Calculated properties

crystal	space group	case	functional	remark	formation energy [eV]
TaMoC₂	P6̄	neutral V(Mo) (3-fold site), pure-element reservoirs, 36-atom supercell	HSE06	doubtful: it includes the strain energy of another functional's geometry	4.09
lanthanum platinum bismuthide	P6₃mc	neutral V(La), pure-element reservoirs, 54-atom supercell	MACE-MPA-0 (machine-learned potential)	-	3.14
Sn₂Pt₂S₃Se₅	P3m1	neutral Snᵢ, pure-element reservoirs, 48-atom supercell	LDA	doubtful: it includes the strain energy of another functional's geometry	-0.32
Ti₃MoSi₄	Cmc2₁	neutral Ti(Mo), pure-element reservoirs, 32-atom supercell	PBEsol	-	-1.12
Ge2Sb4SeTe7	Pm	neutral Te vacancy (site 6 of 7), 28-atom cell, from the pure elements	rVV10	-	1.61
HfNi₆Sb	P4/mmm	neutral V(Sb), pure-element reservoirs, 32-atom supercell	AM05	doubtful: it includes the strain energy of another functional's geometry	2.97
NbMo₃S₈	-	neutral V(Mo) (site 3 of 3) in a sheet, pure-element reservoirs, 36-atom supercell	optB88-vdW	doubtful: it includes the strain energy of another functional's geometry	6.38
MgZn₂O₃	Amm2	neutral Mg(Zn) (site 4 of 4), pure-element reservoirs, 24-atom supercell	MS-PBEl	doubtful: it includes the strain energy of another functional's geometry	-2.79
FeIr₄Al₃	P4/mmm	neutral V(Ir), pure-element reservoirs, 32-atom supercell	HSE06	doubtful: it includes the strain energy of another functional's geometry	1.53
Fe₆SiGe₂	P31m	neutral V(Fe) (4-fold site), pure-element reservoirs, 27-atom supercell	MACE-MPA-0 (machine-learned potential)	-	0.90
YAgSnTe3	P21/m	neutral Te vacancy (next to 2 Sn and 3 Y), 24-atom cell, from the pure elements	PET-OMAD-S (machine-learned potential)	-	2.89
Ga₃AlN₃As	Cm	neutral Fᵢ, pure-element reservoirs, 32-atom supercell	SevenNet-l3i5 (machine-learned potential)	-	-2.61
MnFeNi₂	P4/mmm	neutral Hᵢ, pure-element reservoirs, 32-atom supercell	PBEsol	-	-0.05
ScZr6N8	Fm-3m	neutral N interstitial, 30-atom cell, from the pure elements	MS-PBEl	doubtful: it includes the strain energy of another functional's geometry	3.51
Ge₃Si	Pm	neutral V(Si) (site 4 of 4), 64-atom supercell, Si-rich conditions	r2SCAN	doubtful	3.05
Cs₃RbAg₂P₂	Pm	neutral V(P) (9-fold site), pure-element reservoirs, 32-atom supercell	SCAN+rVV10	doubtful: it includes the strain energy of another functional's geometry	3.07
CaMg₅Se₆	C2/m	neutral V(Mg) (site 3 of 3), pure-element reservoirs, 36-atom supercell	LDA	doubtful: it includes the strain energy of another functional's geometry	4.68
Hf3ZrSb2As2	P3m1	neutral Sb vacancy (next to 6 Hf), 32-atom cell, from the pure elements	PET-OMat-S (machine-learned potential)	-	3.13
Ta3Si5C8	Pm	neutral C vacancy (site 8 of 8), 32-atom cell, from the pure elements	PBEsol	-	0.77
La₂Cu₃GaGe₄	P4̄m2	neutral Ga(Ge) (site 3 of 3), pure-element reservoirs, 30-atom supercell	r2SCAN	-	0.00
Ni₆BSn₂	Fm3̄m	neutral V(Ni), pure-element reservoirs, 36-atom supercell	optB86b-vdW	doubtful: it includes the strain energy of another functional's geometry	0.88
KCa₂O₆I	R3	neutral Ca(I), pure-element reservoirs, 40-atom supercell	PET-OMat-S (machine-learned potential)	-	2.64
LaPdAuSn₂	P1̄	neutral La(Pd), pure-element reservoirs, 30-atom supercell	PBEsol	-	2.74
ScPt5Pd2	I4/mmm	neutral Sc vacancy, 32-atom cell, from the pure elements	SOGGA	doubtful: it includes the strain energy of another functional's geometry	5.71
double perovskite Ca₂FeSbO₆	-	neutral Sb(Fe), pure-element reservoirs, 40-atom supercell	PBEsol	not the ground state	0.43
SrMg₈Ir₄	I4/mmm	neutral Bᵢ, pure-element reservoirs, 52-atom supercell	HSE06	doubtful: it includes the strain energy of another functional's geometry	0.22
La₈As₃Se₅	R3̄m	neutral V(La) (next to 2 As and 4 Se), pure-element reservoirs, 32-atom supercell	SevenNet-0 (machine-learned potential)	-	2.46
Cs₂SbSnH	P1̄	neutral Sbᵢ, pure-element reservoirs, 30-atom supercell	r2SCAN	-	0.77
MgZn₃SeTe₃	Cm	neutral V(Te) (next to 4 Zn), pure-element reservoirs, 32-atom supercell	AM05	doubtful: it includes the strain energy of another functional's geometry	2.84
La₃SbO₇	Cmcm	neutral V(La) (7-fold site), pure-element reservoirs, 44-atom supercell	r2SCAN	-	14.65
LuScB₂O₆	R3̄	neutral V(Sc), pure-element reservoirs, 40-atom supercell	r2SCAN	-	15.34
ZrSn3S7Se	P1	neutral S vacancy (site 6 of 7), 24-atom cell, from the pure elements	MACE-MPA-0+D3(BJ) (machine-learned potential)	-	1.80